BaPtGe in P-6m2, on the lattice of BaPtSb by WC → theoretical E_gap 0.00 eV